## AsBOV (P4/nmm, tetragonal)
MS2 results
density of states N(E) averaged over approximately E_F ± 0.2 eV: 0.310 states/eV per atom
electron spin polarization in an energy window around E_F: 80.59 %
largest on-site spin moment: 2.284 Bohr magnetons

## BaRuPF (P4/nmm), +2% uniaxial strain along [100], other dimensions held
DFT (PBEsol) results
density of states N(E) averaged over approximately E_F ± 0.2 eV: 0.319 states/eV per atom
elastic strain energy: 3.570 meV per atom
uniaxial stress (+ tensile, − compressive): 3.088 GPa

## AsSb₂Te₂ (C2/m, monoclinic)
OFR2 results
density of states N(E) averaged over approximately E_F ± 0.2 eV: 0.174 states/eV per atom

## VMo5Ge2 (P-4m2)
r2SCAN+rVV10 results
density of states N(E) averaged over approximately E_F ± 0.2 eV: 0.483 states/eV per atom

## Na₄P₂Sn (R3̄m, rhombohedral)
DFT-LDA results
density of states N(E) averaged over approximately E_F ± 0.2 eV: 0.431 states/eV per atom

## MnBi2AlO6 (R3)
rev-vdW-DF2 results
density of states N(E) averaged over approximately E_F ± 0.2 eV: 0.311 states/eV per atom
electron spin polarization in an energy window around E_F: 99.99 %
largest on-site spin moment: 3.554 Bohr magnetons

## NbZr (Pmm2, orthorhombic), at the lattice parameters of TaNb
HISS results
density of states N(E) averaged over approximately E_F ± 0.2 eV: 1.163 states/eV per atom

## Mo₂Ta₂W₃ (R3̄m, rhombohedral)
optB88-vdW results
density of states N(E) averaged over approximately E_F ± 0.2 eV: 0.427 states/eV per atom

## F₂PtS₂ (C2/m, monoclinic), at the lattice parameters of NiS₂F₂
rev-vdW-DF2 results
density of states N(E) averaged over approximately E_F ± 0.2 eV: 0.637 states/eV per atom

## U₂W (I4/mmm, tetragonal)
HSE03 results
density of states N(E) averaged over approximately E_F ± 0.2 eV: 1.641 states/eV per atom
Fermi velocity averaged over the Fermi surface: 2.900 10⁵ m/s

## Cd₂CoMn (P4/mmm, tetragonal)
rMS-RPBEl results
density of states N(E) averaged over approximately E_F ± 0.2 eV: 0.370 states/eV per atom
Fermi velocity averaged over the Fermi surface: 6.802 10⁵ m/s
electron spin polarization in an energy window around E_F: -13.44 %
largest on-site spin moment: 3.934 Bohr magnetons

## CuMnPdPt (F4̄3m, cubic)
r2SCAN meta-GGA results
remark: not the ground state
density of states N(E) averaged over approximately E_F ± 0.2 eV: 0.229 states/eV per atom
Fermi velocity averaged over the Fermi surface: 8.015 10⁵ m/s
electron spin polarization in an energy window around E_F: -1.28 %
largest on-site spin moment: 4.067 Bohr magnetons